Computed values

Cu in an interstitial position in baddeleyite-type HfO₂ (M_tot = 1 μ_B at q = +2, M_tot = 0 μ_B at q = +1) was studied in HISS (remark: one vibration describes it poorly; the host also self-traps holes; such barriers missed their lab check, and real ones can be far lower), where its classical hole capture barrier at charge +1 from the configuration coordinate diagram equals 0.54 eV and its nonradiative hole capture barrier in the Marcus approximation, charge state +1 before capture equals 0.19 eV.